BaMgTa2N4 (#119), in the SrMgTa2N4 lattice by PBE => density of states within about 0.2 eV of the Fermi level 0.324 states/eV per atom
MoP (#187) by optB88-vdW => density of states within about 0.2 eV of the Fermi level 0.412 states/eV per atom, mean Fermi velocity 5.910 10⁵ m/s, shear modulus (Hill average) 128.5 GPa, Young's modulus (Hill average) 319.9 GPa, elastic constant C11 323.8 GPa, elastic constant C12 116.3 GPa
AgAl3 (P4/mmm) by PBE => density of states within about 0.2 eV of the Fermi level 0.363 states/eV per atom
Ag2MnGeSe4 (#121), in the Ag2MnGeTe4 lattice by PBE (remark: doubtful) => density of states within about 0.2 eV of the Fermi level 0.042 states/eV per atom, spin polarisation near the Fermi level 66.20 %
L12 Pt3Al by revPBE => density of states within about 0.2 eV of the Fermi level 0.710 states/eV per atom, mean Fermi velocity 3.698 10⁵ m/s
RuNbO4 (#65), applied [001]–[010] shear of +2.25% by AM05 => density of states within about 0.2 eV of the Fermi level 0.631 states/eV per atom, spin polarisation near the Fermi level -39.55 %, largest spin moment on one atom 0.504 μB
Bi2RuFeO6 (R3), +3% biaxial strain in the (0001) plane by r2SCAN => density of states within about 0.2 eV of the Fermi level 0.589 states/eV per atom, spin polarisation near the Fermi level 1.30 %, largest spin moment on one atom 3.927 μB
PtSi (#221) by PBE => density of states within about 0.2 eV of the Fermi level 0.354 states/eV per atom, mean Fermi velocity 9.189 10⁵ m/s
NiAl4 (#12), pressurized to 10 GPa by LDA => density of states within about 0.2 eV of the Fermi level 0.337 states/eV per atom
B1 InN by LDA => density of states within about 0.2 eV of the Fermi level 0.038 states/eV per atom
Ni2Ge (#194), pressurized to 3 GPa by PBEsol => density of states within about 0.2 eV of the Fermi level 0.598 states/eV per atom
Fe3CoPtNi (#99), +0.5% (001) biaxial strain by revPBE => density of states within about 0.2 eV of the Fermi level 0.886 states/eV per atom, spin polarisation near the Fermi level -64.38 %, largest spin moment on one atom 2.810 μB
NbSe2, sheet by WC => density of states within about 0.2 eV of the Fermi level 0.934 states/eV per atom
ordered PdGe0.5Si0.5 (#26), -3% (001) biaxial strain by PBEsol => density of states within about 0.2 eV of the Fermi level 0.235 states/eV per atom, energy relative to the unstrained cell 17.80 meV/atom, mean in-plane stress, positive in tension -6.173 GPa
ZnCu (P4mm) by PW91 (remark: doubtful) => density of states within about 0.2 eV of the Fermi level 0.237 states/eV per atom
HfCr3N4 (#65) by PBEsol => density of states within about 0.2 eV of the Fermi level 0.607 states/eV per atom, spin polarisation near the Fermi level 45.98 %, largest spin moment on one atom 2.521 μB
Zr2FeBiTe2 (P-4m2), +3% biaxial strain in the (001) plane, other dimensions held by PBEsol => density of states within about 0.2 eV of the Fermi level 0.830 states/eV per atom, spin polarisation near the Fermi level -21.95 %, largest spin moment on one atom 2.572 μB, mean in-plane stress, positive in tension 5.472 GPa
AuGa3 (#225) by r2SCAN => density of states within about 0.2 eV of the Fermi level 0.329 states/eV per atom, mean Fermi velocity 11.46 10⁵ m/s
PbSiGe2 (#25), -0.8% uniaxial deformation along [100] by PBE+SOC => density of states within about 0.2 eV of the Fermi level 0.083 states/eV per atom
Ga2AlNSb2 (#119), -2% (110) biaxial strain by PBE => density of states within about 0.2 eV of the Fermi level 0.302 states/eV per atom, energy relative to the unstrained cell 4.453 meV/atom, mean in-plane stress, positive in tension -1.615 GPa
Co2PtSi6 (#71), in the Co2NiSi6 lattice by PBE => density of states within about 0.2 eV of the Fermi level 0.241 states/eV per atom
CuGaTe2 (C2/m) by r2SCAN => density of states within about 0.2 eV of the Fermi level 0.584 states/eV per atom, mean Fermi velocity 6.611 10⁵ m/s
TiW3 (#40) by r2SCAN => density of states within about 0.2 eV of the Fermi level 0.843 states/eV per atom
ordered Zr0.5Ti0.5C (#166) by LDA => density of states within about 0.2 eV of the Fermi level 0.150 states/eV per atom, mean Fermi velocity 5.506 10⁵ m/s, energy relative to the C2/m structure -16.90 meV/atom